Ta2O5 (tantalum(V) oxide) [Cmmm, no. 65], oxygen-site phosphorus (site 3 of 3), with 5% phosphorus / GGA-PBE / lattice parameter a 3.822 Å / cell length b 14.04 Å / unit-cell edge length c 3.862 Å / ⟨d_NN⟩ (dopant site, 2-fold coordination) 2.386 Å / change in cell volume per atom 4.717 %
La3Ac [Pm-3m, no. 221] / GGA-PBEsol / bulk modulus B_0 26 GPa
MgCd2Te3 [P3m1, no. 156], tellurium-site antimony (next to 4 Cd), substituted fraction x = 1/12 / r²SCAN (remark: doubtful: the moment doesn't fit the electron count, so bands are partly filled on this k-mesh) / total spin moment m_s of the cell 0.778 μB / max. atomic spin moment m_s 0.179 μB
CoCu [P4/mmm] / MACE-MPA-0 (machine-learned potential) (remark: doubtful: the cell and its end members may not have kept one structure) / mixing enthalpy (reference states: Cu and Co, both in space group Fm-3m) 176.0 meV atom⁻¹
Si2CGe(11-20) [P3m1, no. 156], 6.9-Å-thick slab / GGA-PBE / γ_surf 0.27 J/m^2
ordered Hf0.5Zr0.5Se2 [I-4m2, no. 119] / GGA-PBEsol / computed energy band gap 0.00 eV
ordered MoTe1.5S0.5 [Cm, no. 8], free-standing 2D crystal, layer count 3 / LDA (remark: doubtful) / electron affinity χ 3.97 eV
ordered Rb0.5K0.5AsF6 [P-1, no. 2], arsenic-site antimony, substituted fraction x = 1/4 / r²SCAN (remark: doubtful: it includes the strain energy of another functional's geometry) / energy of substitution -1.02 eV
Pd4Se7S [R3] / GGA-PBE / D(E) averaged from about 0.4 eV below to about 0.4 eV above E_F 0.566 states/eV per atom
Fe7Co [Im-3m, no. 229], cobalt-site copper, substituted fraction x = 1/4 / MACE-MPA-0 (machine-learned potential) / energy of substitution 0.71 eV
ordered Mg0.5Zn0.5Cl2 [C2/m, no. 12], free-standing 2D crystal, layer count 2 / PBEsol+D3(BJ) / ionization potential (IP) 8.06 eV
WN (tungsten mononitride) [P3m1, no. 156], nitrogen-site oxygen, +1.2% (0001) epitaxial strain, dopant fraction 1/18 / optB86b-vdW / D(E) averaged from about 0.4 eV below to about 0.4 eV above E_F 0.470 states/eV per atom
alpha′-Ag3In(111) [Pm-3m, no. 221], 7.2-Å-thick slab / GGA-PBE / workfunction 4.33 eV
SrCu2As2 [I4/mmm, no. 139], copper-site zinc, substituted fraction x = 1/10 / GGA-PBEsol / D(E) averaged from about 0.4 eV below to about 0.4 eV above E_F 0.377 states/eV per atom
LiC [Immm, no. 71], lithium-site magnesium, doped with 6.25% magnesium and biaxially strained by -1.5% in the (100) plane / GGA-PBE / computed widest band gap in the vicinity of the Fermi level 3.087 eV / computed occupied-unoccupied gap 0.000 eV
ordered PdGe0.5Si0.5(010) [Pmc21, no. 26], 18.5-Å-thick slab / PBE+rVV10L (remark: doubtful: it includes the strain energy of another functional's geometry) / γ_surf 1.72 J/m^2